Calculations on glassy 81TiO2–19Bi2O3 (mol%) with r²SCAN with HSE06's shift (remark: a learned potential made the glass) yield a theoretical Tauc band gap of 3.75 eV and an index of refraction at 633 nm of 2.414.
Calculations on amorphous Sb40S37Se23 with r²SCAN with HSE06's shift (remark: a learned potential made the glass; this method failed a lab check: Tauc gap, between like materials) yield a theoretical Tauc band gap of 1.64 eV.
With r²SCAN with HSE06's shift, we obtain for glassy Si0.8B0.2O0.76N0.76 (remark: a learned potential made the glass) a theoretical Tauc band gap of 4.80 eV and an index of refraction at 633 nm of 1.743.
Calculations on glassy Sb40Se36Te24 with r²SCAN with HSE06's shift (remark: a learned potential made the glass; this method failed a lab check: Tauc gap, between like materials) yield a theoretical Tauc band gap of 1.04 eV.
With r²SCAN with HSE06's shift, we obtain for amorphous Zn55Ga34W11 oxide (remark: a learned potential made the glass) a theoretical Tauc band gap of 3.48 eV and an index of refraction at 633 nm of 1.981.
Calculations on glassy Si0.45Y0.29Al0.17B0.09O1.15N0.383 with r²SCAN with HSE06's shift (remark: a learned potential made the glass) yield a theoretical Tauc band gap of 5.03 eV and an index of refraction at 633 nm of 1.804.
With r²SCAN with HSE06's shift, we obtain for amorphous Ti85W8Zr7 oxide (remark: a learned potential made the glass) a theoretical Tauc band gap of 3.98 eV and an index of refraction at 633 nm of 2.379.
Calculations on amorphous Sb45Ge16Se21S18 with r²SCAN with HSE06's shift (remark: a learned potential made the glass; this method failed a lab check: Tauc gap, between like materials) yield a theoretical Tauc band gap of 0.492 eV.
Calculations on glassy Al0.57Si0.43O1.083N0.421 with r²SCAN with HSE06's shift (remark: a learned potential made the glass) yield a theoretical Tauc band gap of 5.32 eV and an index of refraction at 633 nm of 1.743.
With r²SCAN with HSE06's shift, we obtain for glassy 89.5TiO2–5.3Bi2O3–5.3WO3 (mol%) (remark: a learned potential made the glass) a theoretical Tauc band gap of 3.80 eV and an index of refraction at 633 nm of 2.426.
Calculations on amorphous Si95Y5 oxynitride with 62% N with r²SCAN with HSE06's shift (remark: a learned potential made the glass) yield a theoretical Tauc band gap of 4.61 eV and an index of refraction at 633 nm of 1.873.
With r²SCAN with HSE06's shift, we obtain for glassy Sb35As5Se35Te25 (remark: a learned potential made the glass; this method failed a lab check: Tauc gap, between like materials) a theoretical Tauc band gap of 0.980 eV.
With r²SCAN with HSE06's shift, we obtain for glassy Si23P7Te50S20 (remark: a learned potential made the glass; this method failed a lab check: Tauc gap, between like materials) a theoretical Tauc band gap of 0.899 eV.
Calculations on glassy SiO1.634N0.244 with r²SCAN with HSE06's shift (remark: a learned potential made the glass) yield a theoretical Tauc band gap of 6.22 eV and an index of refraction at 633 nm of 1.548.
With r²SCAN with HSE06's shift, we obtain for glassy Ge17Ag10Se45S28 (remark: a learned potential made the glass; this method failed a lab check: Tauc gap, between like materials) a theoretical Tauc band gap of 1.48 eV.
With r²SCAN with HSE06's shift, we obtain for glassy Hf0.66Al0.19Zr0.15O0.762N0.762 (remark: a learned potential made the glass) a theoretical Tauc band gap of 3.27 eV and an index of refraction at 633 nm of 2.423.
Calculations on amorphous Si30Ga25Zn25W20 oxide with r²SCAN with HSE06's shift (remark: a learned potential made the glass) yield a theoretical Tauc band gap of 4.38 eV and an index of refraction at 633 nm of 1.766.
With r²SCAN with HSE06's shift, we obtain for glassy Sb40As7S31Se22 (remark: a learned potential made the glass; this method failed a lab check: Tauc gap, between like materials) a theoretical Tauc band gap of 1.31 eV.
With r²SCAN with HSE06's shift, we obtain for glassy Sb25Ge21Se29Te25 (remark: a learned potential made the glass; this method failed a lab check: Tauc gap, between like materials) a theoretical Tauc band gap of 0.751 eV.
With r²SCAN with HSE06's shift, we obtain for amorphous Hf66Al19Zr15 oxide (remark: a learned potential made the glass) a theoretical Tauc band gap of 5.45 eV and an index of refraction at 633 nm of 2.032.
With r²SCAN with HSE06's shift, we obtain for glassy Si0.79B0.21O0.948N0.632 (remark: a learned potential made the glass) a theoretical Tauc band gap of 4.90 eV and an index of refraction at 633 nm of 1.705.
Calculations on glassy 79.3HfO2–8.7Lu2O3–12SiO2 (mol%) with r²SCAN with HSE06's shift (remark: a learned potential made the glass) yield a theoretical Tauc band gap of 5.57 eV and an index of refraction at 633 nm of 1.988.
With r²SCAN with HSE06's shift, we obtain for glassy Sb28Ge10Se57S5 (remark: a learned potential made the glass; this method failed a lab check: Tauc gap, between like materials) a theoretical Tauc band gap of 1.64 eV.
Calculations on glassy Sb25Ge10Se55Te10 with r²SCAN with HSE06's shift (remark: a learned potential made the glass; this method failed a lab check: Tauc gap, between like materials) yield a theoretical Tauc band gap of 1.44 eV.